Calculated properties

Crystal  Symmetry  Case  Theory  Remark  Marcus barrier for valence-band hole capture by the -2 charge state [eV]
monoclinic HfO2  P21/c  Li on Hf's site, net spin 0 μB at charge -1 and 1 μB at charge -2, in a metastable form at charge -2  DD-r2SCAN  one charge is never the lowest (negative U); the carrier changes its orbital on the way; one vibration describes it poorly; the host also self-traps holes; from an extrapolated curve; such barriers missed their lab check, and real ones can be far lower  0.13